Formula & Case & Functional & Shift of the vacuum level from the unmodified surface (against the potential deep in the slab) [eV] \\
\hline
GaN(10-10), with one NH2 on each top Ga and one H on each top N, after replacing 1.0 NH2 per nm² by Cl & 0.99 nm² cell & HSE06//r²SCAN+rVV10 & 0.42 \\